Simulation summary

[rVV10] RuAlCl₆ [R3̄m], +2% uniaxial strain along [0001], other dimensions held (remark: not the ground state): magnetic moment per atom = 0.00 μB/atom
[optB88-vdW] Nb2Ni3Co [R-3m]: V/N = 12.9 Å^3/atom
[HSE06] Rb₂Ag₂SeTe [P6̄m2], -3% biaxial strain in the (10-10) plane: V/N = 31.4 Å^3/atom
[r2SCAN] Y₂CrN [R3̄m], +3% biaxial strain in the (0001) plane, other dimensions held: average nearest-neighbor distance = 2.672 Å, d_min(Cr–first shell) = 3.330 Å, d_max from Cr to its first coordination shell = 3.553 Å
[PET-OMat-S (machine-learned potential)] Al₅N₂As₃ [Imm2]: V/N = 17.3 Å^3/atom
[rVV10] ZrSnSSe₃ [P3m1], at 2 GPa (remark: without LO-TO splitting): ω_max(Γ) = 293 1/cm
[r2SCAN] CSi₇ [Pmm2]: mass density = 2.507 g/cm^3, average nearest-neighbor distance = 2.137 Å, lattice parameter a = 3.635 Å, lattice constant b = 7.352 Å, unit-cell edge length c = 5.170 Å, average C-site bond length (4 nearest neighbors) = 2.009 Å
[r2SCAN] CV₂ [P3̄m1], +5.4% shear strain between [0001] and [1-100] (remark: without LO-TO splitting): ω_max(Γ) = 696 1/cm